DFT results

Formula	Symmetry	System	Functional	Remark	Surface energy γ [J m-2]
B2 IrLu(110) surface	Pm-3m	-	PBE	-	1.60
LiPt3	Pm-3m	(211) surface	PBE	-	1.63
IrPS	P21/c	(10-1) surface	r2SCAN	-	1.50
SeTeZr(10-1) surface	C2/m	-	r2SCAN+rVV10	-	0.22
molybdenum dinitride(101) surface	I-42d	-	r2SCAN+rVV10	-	0.81
BaNi2Si2(001) surface	I4/mmm	treated as non-magnetic	r2SCAN+rVV10	-	1.05
F8HgNd8S9(001) surface	I4/mmm	-	r2SCAN	-	0.30
AsBaMg(001) surface	P4/nmm	-	PBE	-	0.36
F9H7K2(001) surface	P1	-	r2SCAN+rVV10	-	0.19
Cs2I4Yb(211) surface	I4/mmm	-	r2SCAN+rVV10	perhaps lowered by a distortion	0.23
La4Sn	I4/m	(310) surface	r2SCAN+rVV10	-	0.92
LuIn	P4/mmm	(101) surface	PBE	-	0.84
lutetium oxyfluoride(110) surface	F-43m	-	r2SCAN	-	1.13
rock salt lead telluride(111) surface	-	-	r2SCAN	-	0.32
BaIr(001) surface	P4/nmm	-	PBE	perhaps lowered by a distortion	0.28
boron dihydride(001) surface	I41	-	r2SCAN+rVV10	may be polar	0.70